DFT results

crystal	case	method	intensity-weighted ⟨ν̃_harm⟩ [cm⁻¹]
fully passivated Ge(100)-2×1 with one OH on each dimer atom along one side of the row and one H on each along the other	band of the Ge-O stretch of OH bonded to Ge (4 modes per cell) at the reacting site before the step O-H* + HfCl4 → O-HfCl3* + HCl, supercell cross-section 1.3 nm²	PBEsol	642